crystal & symmetry & system & method & remark & Debye temperature (elastic) [K] \\
\hline
Ca$_{2}$PtCuAl$_{4}$ & No. 38 & using the Ba$_{2}$PtCuAl$_{4}$ cell parameters & PBEsol & - & 266.5 \\
IrNi & I41/amd & - & HSE06 & - & 417.4 \\
Ta5Ni & Cmmm & - & EAM (force field) & - & 225.0 \\
InAl$_{2}$B$_{2}$Sb$_{4}$P & No. 44 & - & MACE-MPA-0 (machine-learned potential) & - & 277.8 \\
Mg3SSe2 & P3m1 & - & PBEsol & - & 263.6 \\
Ru$_{2}$NiSn & No. 123 & - & PBEsol & - & 425.3 \\
Sr$_{3}$NbN$_{3}$ & No. 63 & using the Ca$_{3}$NbN$_{3}$ cell parameters & PBEsol & - & 379.3 \\
Mn$_{3}$CdO$_{4}$ & No. 166 & - & r²SCAN & - & 453.2 \\
TiRuCu & I4mm & - & r²SCAN & - & 395.5 \\
Mg$_{2}$Sn$_{3}$O$_{8}$ & No. 12 & - & r²SCAN & - & 457.4 \\
K$_{2}$Li$_{2}$HfSe$_{4}$ & No. 12 & - & PBEsol & - & 247.3 \\
BAl$_{3}$Sb$_{2}$As$_{2}$ & No. 35 & - & PET-OMat-S (machine-learned potential) & - & 341.1 \\
Ga$_{5}$AlN$_{2}$As$_{4}$ & No. 8 & - & PET-OMAD-S (machine-learned potential) & - & 371.0 \\
V4Pd & Fmmm & at 12 GPa & HSE06 & - & 365.4 \\
NbIr$_{2}$ & No. 12 & using the CrIr$_{2}$ cell parameters & PBEsol & - & 454.3 \\
NbS & No. 109 & - & r²SCAN & - & 519.4 \\
Cd$_{3}$PCl$_{3}$ & No. 6 & using the Cd$_{3}$AsCl$_{3}$ cell parameters & r²SCAN & - & 155.8 \\
YCoAlGa & No. 36 & - & r²SCAN & - & 370.9 \\
FePdNi & No. 187 & - & MACE-MPA-0 (machine-learned potential) & - & 376.2 \\
Y$_{5}$ScPt$_{3}$Pd$_{3}$ & No. 44 & - & PBEsol & - & 238.1 \\
PtAg3 & I4/mmm & - & HSE06 & - & 225.7 \\
CaLaAg & No. 107 & - & PBEsol & - & 188.3 \\
BeHgZn2Se4 & R3m & - & PBEsol & - & 240.6 \\
MnAl$_{2}$TiO$_{6}$ & No. 146 & - & r²SCAN & not the ground state & 763.5 \\